Simulation summary

r²SCAN on HSE06 geometries predicts that the niobium–indium complex (NbHf–InHf) in baddeleyite-type hafnium oxide (charge +1, spin 1/2, about C1 symmetry, nucleus: O with 3 Hf at 2.04 to 2.15 Å, 2.73 Å from the atom with the most spin) (remark: in a test radical the isotropic part was over 25% off the all-electron value) has an isotropic hyperfine parameter a for ¹⁷O of -13.6 MHz and a ¹⁷O anisotropic HFCC A_aniso (A∥ = A_iso + 2A_aniso) of -13.6 MHz.